Calculated properties

Within DD-r²SCANH, Al<sub>2</sub>SiSe (I-42d, tetragonal) is found to have a calculated band gap of 1.96 eV.
Within GW (G0W0 from HSE06), KCdTlCl6 (P312) is found to have a calculated band gap of 5.22 eV.
Within DFT (LDA), MnIr<sub>2</sub> (Cmmm, orthorhombic) (+3.6% axial strain in the [010] direction) is found to have a calculated band gap of 0.00 eV.
TiMoS<sub>3</sub>Se (Cm, monoclinic) (keeping the TiZrS<sub>3</sub>Se lattice) was studied in optB88-vdW, where its calculated band gap equals 0.00 eV.
NbRuSi (P-6m2, hexagonal) (+1% biaxial strain parallel to (10-10)) was studied in LDA (VWN), where its calculated band gap equals 0.00 eV. In experiments on unstrained NbRuSi (TiFeSi type, oI36, Ima2), the band gap is 0 eV (a metal, no gap).
Within PBEsol+D3(BJ)-ATM, CdMg3S3Se (Pmm2) is found to have a calculated band gap of 2.41 eV.
Bi<sub>2</sub>O<sub>2</sub>Se (I4/mmm, tetragonal) (+3% biaxial strain parallel to (110)) was studied in DFT-HSE06, where its calculated band gap equals 1.02 eV.
WMo<sub>2</sub>O<sub>8</sub> (P-3m1, trigonal) was studied in DFT-HSE06, where its calculated band gap equals 0.00 eV.
zinc blende BP (F-43m, cubic) was studied in DFT-HSE06, where its calculated band gap equals 1.96 eV. Experimentally, BP (F-43m) has a band gap of 2.0 eV (adamantine, 300 K).
Within HSE06+D3(BJ), Na<sub>2</sub>IrNi (R3m, rhombohedral) is found to have a calculated band gap of 0.00 eV.
InAlBP<sub>3</sub> (Cm, monoclinic) was studied in DFT-r2SCAN, where its calculated band gap equals 0.87 eV.
SnSi13 (R3m) (on the lattice of GeSi13) was studied in GFN1-xTB (tight binding) (remark: doubtful: so small a gap may close between the k-points), where its calculated band gap equals 0.02 eV.
Within DFT-HSE06, NbRhSn half-Heusler (+1.5% axial strain in the [111] direction) is found to have a calculated band gap of 1.33 eV.
Within WC, Y<sub>2</sub>SSe<sub>2</sub> (Immm, orthorhombic) is found to have a calculated band gap of 1.01 eV.
ZnCdAl<sub>2</sub>Ga<sub>2</sub>O<sub>8</sub> (C2/m, monoclinic) was studied in HISS, where its calculated band gap equals 4.81 eV.
ScHBrI (P6<sub>3</sub>mc, hexagonal) was studied in r²SCAN+rVV10, where its calculated band gap equals 2.49 eV.
Within DFT-r2SCAN, Nb<sub>4</sub>B<sub>2</sub>SnO (P-6m2, hexagonal) is found to have a calculated band gap of 0.00 eV.
BaSi<sub>2</sub> (P6/mmm, hexagonal) (uniaxial [11-20] strain of +1%, laterally clamped) was studied in DFT-HSE06, where its calculated band gap equals 0.00 eV. Experimentally, unstrained BaSi2 (Pnma) has a band gap of 1.3 eV.
anti-CdI2-type Ti2O (P-3m1) (+1.5% shear strain between [11-20] and [1-100]) was studied in HSE12s, where its calculated band gap equals 0.00 eV.
Cd<sub>4</sub>Mg<sub>2</sub>Se<sub>5</sub>Te (Cm, monoclinic) was studied in RS-DDH, where its calculated band gap equals 2.18 eV.
Ti<sub>3</sub>MoCuNi (I4/mmm, tetragonal) (+2% biaxial strain parallel to (110)) was studied in AM05, where its calculated band gap equals 0.00 eV.
Zn<sub>4</sub>SSe<sub>2</sub>Te (R3m, rhombohedral) was studied in DFT-HSE06, where its calculated band gap equals 1.34 eV.
Within MGGAC, InAl<sub>4</sub>P<sub>3</sub>As<sub>2</sub> (R3m, rhombohedral) (at p = 3 GPa) is found to have a calculated band gap of 1.84 eV.
Within DD-r²SCANH, Ba<sub>4</sub>AsBrCl<sub>4</sub> (Cm, monoclinic) is found to have a calculated band gap of 3.34 eV.
HP1-SiS<sub>2</sub> (at p = 2 GPa) was studied in r²SCAN50, where its calculated band gap equals 6.40 eV.
Within DSH, MgP<sub>2</sub> (Pna2<sub>1</sub>, orthorhombic) (keeping the HgP<sub>2</sub> lattice) is found to have a calculated band gap of 2.26 eV.
HfZrMoPt (P4mm) was studied in DFT-HSE06, where its calculated band gap equals 0.00 eV.
Within HSE12s, Hf<sub>2</sub>SnN (R3m, rhombohedral) is found to have a calculated band gap of 0.00 eV.
Within DFT-HSE06, HfAgPtPd (Pmmm, orthorhombic) is found to have a calculated band gap of 0.00 eV.
Within HSE06@PBE, LiBaAs (P-6m2) is found to have a calculated band gap of 1.23 eV.
WC-type TaC (P-6m2) was studied in GW (G0W0 from PBEsol), where its calculated band gap equals 0.00 eV.
CsRbLiRhBr<sub>6</sub> (P3m1, trigonal) (+1.5% biaxial strain parallel to (11-20)) was studied in DFT-HSE06, where its calculated band gap equals 2.85 eV.